Cu(001)/MgO(001) (rock salt type) stack / r²SCAN+rVV10 / spacing: 2.56 Å